Simulation summary

Q: What does r²SCAN give for orthorhombic Zr₄MoZn₃ in Cmmm, No. 65?
A: The bulk modulus B0 is 119 GPa.

Task: estimate the r²SCAN result for TbSnO3Cl in C2/m.
Answer: density 6.14 g/cc and energy above the convex hull of competing phases 32 meV per atom

Task: estimate the r²SCAN result for a (1 0 1)-oriented surface of orthorhombic Ba₄Ag₄Ge₂Te₉ in Pbam, No. 55.
Answer: E_surf 0.40 J/m^2

Task: estimate the r²SCAN result for orthorhombic Ca₆MgAg₂ in Immm, No. 71.
Answer: bulk modulus B0 26 GPa

Q: What does r²SCAN+rVV10 give for monoclinic Cs₃GeSe₃ in C2/c, No. 15?
A: The net magnetic moment μ is 0.00 Bohr magnetons per atom.

Task: estimate the r²SCAN result for hexagonal Ca₂Rh₁₂Sb₇ in P6̄, No. 174.
Answer: RMS Fermi velocity vF,rms 1.77 10⁵ m/s, unscreened plasma frequency along a 1.69 eV, plasma energy along the b direction 1.69 eV and Drude plasma frequency for E ∥ c 1.95 eV

Q: What does r²SCAN give for cubic Co₄Al₃Si in Im3̄m, No. 229?
A: The ΔHf is -0.53 eV/atom.

Task: estimate the HSE06 result for orthorhombic Zr₄BeN₂ in Cmcm, No. 63.
Answer: calculated band gap Eg 0.00 eV

Task: estimate the r²SCAN+rVV10 result for orthorhombic YSc₂O₄ in Cmmm, No. 65.
Answer: ΔHf -3.39 eV/atom

Q: What does r²SCAN give for cubic hafnium monophosphide (HfP) in Fm3̄m, No. 225?
A: The ΔHf is -1.36 eV/atom.

Q: What does revTPSS give for cubic Zr₃Zn₂O in P4₁32, No. 213?
A: The net magnetic moment μ is 0.00 Bohr magnetons per atom.

Task: estimate the a hydrogen-like model (on r²SCAN's band mass) result for a Li dopant on a Ga site in zinc-blende gallium monoarsenide in F4̄3m, No. 216 (remark: a hydrogen-like estimate).
Answer: acceptor ionization energy ΔEA from the valence band edge 0.03 eV and depth of the defect's deepest level from the nearer band edge 0.12 eV